## Ge3Sn (P21/m), (010) surface, 4.1 Å film, hydrogen-capped
DFT (PBEsol) results
distance between the slab's top and bottom atomic planes, not counting H: 2.221 angstrom
minimum interatomic distance excluding H atoms: 2.429 angstrom

## Ge2Sn (P-3m1), (11-20) surface plane, 8.6 Å thick hydrogen-passivated film
DFT (PBE) results
distance between the slab's top and bottom atomic planes, not counting H: 6.523 angstrom
minimum interatomic distance excluding H atoms: 2.473 angstrom

## 4H-germanium, (0001) surface plane, 20.0 Å thick hydrogen-passivated film
DFT (PBE) results
distance between the slab's top and bottom atomic planes, not counting H: 17.34 angstrom
minimum interatomic distance excluding H atoms: 2.477 angstrom

## ordered Si0.5Ge0.5 (P3m1), (11-20) surface plane, 4.0 Å thick hydrogen-passivated film
DFT (PBE) results
distance between the slab's top and bottom atomic planes, not counting H: 1.991 angstrom
minimum interatomic distance excluding H atoms: 2.356 angstrom

## ordered Ge0.25Si0.75 (R3m), (11-20) surface plane, 5.8 Å thick hydrogen-passivated film
DFT (PBEsol) results
distance between the slab's top and bottom atomic planes, not counting H: 3.879 angstrom
minimum interatomic distance excluding H atoms: 2.342 angstrom

## ordered Ge0.75Si0.25 (P-4m2), (100) surface plane, 5.9 Å thick hydrogen-passivated film
DFT (PBEsol) results
distance between the slab's top and bottom atomic planes, not counting H: 3.941 angstrom
minimum interatomic distance excluding H atoms: 2.390 angstrom

## SnSi3 (Pmn21), (100) surface, 8.1 Å film, hydrogen-capped
r2SCAN meta-GGA results
distance between the slab's top and bottom atomic planes, not counting H: 6.228 angstrom
minimum interatomic distance excluding H atoms: 2.340 angstrom

## alpha-tin (Fd-3m), (001) surface plane, 6.5 Å thick hydrogen-passivated film
DFT (PBEsol) results
distance between the slab's top and bottom atomic planes, not counting H: 4.786 angstrom
minimum interatomic distance excluding H atoms: 2.803 angstrom

## diamond cubic silicon (Fd-3m), (001) surface plane, 6.8 Å thick hydrogen-passivated film
DFT (PBEsol) results
distance between the slab's top and bottom atomic planes, not counting H: 5.377 angstrom
minimum interatomic distance excluding H atoms: 2.339 angstrom

## SnSiGe2 (R3m), (11-20) surface, 4.1 Å film, hydrogen-capped
DFT (PBEsol) results
distance between the slab's top and bottom atomic planes, not counting H: 2.142 angstrom
minimum interatomic distance excluding H atoms: 2.390 angstrom

## GeSiSn (Cm), (010) surface plane, 8.3 Å thick hydrogen-passivated film
DFT (PBEsol) results
distance between the slab's top and bottom atomic planes, not counting H: 6.341 angstrom
minimum interatomic distance excluding H atoms: 2.338 angstrom

## beta-silicon carbide, (110) surface plane, 9.2 Å thick hydrogen-passivated film
r2SCAN meta-GGA results
distance between the slab's top and bottom atomic planes, not counting H: 7.669 angstrom
minimum interatomic distance excluding H atoms: 1.864 angstrom

## ordered Sn0.5Ge0.5 (P63mc), (10-10) surface plane, 11.1 Å thick hydrogen-passivated film
DFT-LDA results
distance between the slab's top and bottom atomic planes, not counting H: 8.529 angstrom
minimum interatomic distance excluding H atoms: 2.598 angstrom

## Si5Sn (P3m1), (11-20) surface plane, 4.0 Å thick hydrogen-passivated film
DFT (PBEsol) results
distance between the slab's top and bottom atomic planes, not counting H: 2.155 angstrom
minimum interatomic distance excluding H atoms: 2.339 angstrom

## GeSi5 (I-4m2), (100) surface plane, 7.8 Å thick hydrogen-passivated film
DFT (PBE) results
distance between the slab's top and bottom atomic planes, not counting H: 5.850 angstrom
minimum interatomic distance excluding H atoms: 2.359 angstrom

## ordered Si0.5Sn0.5 (Cm), (010) surface plane, 4.2 Å thick hydrogen-passivated film
DFT (PBEsol) results
distance between the slab's top and bottom atomic planes, not counting H: 2.375 angstrom
minimum interatomic distance excluding H atoms: 2.334 angstrom